formula & case & method & remark & thermochemical reaction threshold ΔE(0 K) [eV] \\
\hline
electron-induced loss of a singly charged bromine cation from gas-phase SiFBrI2 leaving neutral SiFI2 and 2 free electrons & - & B2GP-PLYP-D3(BJ)//ωB97X-D3(BJ) & not checked against measurements & 15.41 \\
HfF3(OH2) + F⁻ channel of DEA to gaseous HfF4(OH2) & - & PBE0-D3(BJ)//ωB97X-D3(BJ) & not checked against measurements & 3.60 \\
dissociative electron capture by gaseous AlBr3 to give AlBr2⁻ and atomic bromine & - & PBE0-D3(BJ)//ωB97X-D3(BJ) & not checked against measurements & 1.71 \\
Cl-atom loss on electron ionization of gaseous GaCl(NH2) (products: Ga(NH2)⁺ + Cl + 2 e⁻) & - & r²SCAN-D4//ωB97X-D3(BJ) & not checked against measurements & 11.17 \\
gas-phase ion-pair formation e⁻ + Zr(OMe)2 → Zr(OMe)⁺ + OCH3⁻ + e⁻ & - & CCSD(T)//ωB97X-D3(BJ) & not checked against measurements; a ground state's spin is unsure & 9.51 \\
gas-phase dissociative electron attachment e⁻ + Nb(NMe2)4 → Nb(NMe2)3 + NMe2⁻ & - & ωB97M-V//ωB97X-D3(BJ) & not checked against measurements & 3.11 \\
gas-phase dissociative ionization e⁻ + PH2(NEtMe) → PH2 + NEtMe⁺ (rearranged) + 2 e⁻ & - & ωB97M-V//ωB97X-D3(BJ) & not checked against measurements & 7.99 \\
gas-phase ion-pair formation e⁻ + Mo(NtBu)F → Mo(NtBu)⁺ + F⁻ + e⁻ & - & r²SCAN-D4//ωB97X-D3(BJ) & not checked against measurements & 8.90 \\
the gas-phase dissociative electron attachment e⁻ + Ru(CO)4(CNMe) → Ru(CO)3(CNMe)⁻ + CO & CNMe: methyl isocyanide & ωB97M-V//ωB97X-D3(BJ) & not checked against measurements & 0.19 \\
H-atom loss on electron ionization of gaseous AlH2Cl (products: AlHCl⁺ + H + 2 e⁻) & - & PBE0-D3(BJ)//ωB97X-D3(BJ) & not checked against measurements & 10.89 \\
the gas-phase dissociative electron attachment e⁻ + CoOCl2 → CoOCl + Cl⁻ & - & CCSD(T)//ωB97X-D3(BJ) & not checked against measurements; some of this molecule's thresholds have a large triples correction & -1.67 \\
gas-phase ion-pair formation e⁻ + Ni(CO)3(SMe2) → Ni(CO)2(SMe2)⁻ + CO⁺ + e⁻ & - & B2GP-PLYP-D3(BJ)//ωB97X-D3(BJ) & not checked against measurements; the double hybrid and the other functionals disagree; spin-contaminated & 17.19 \\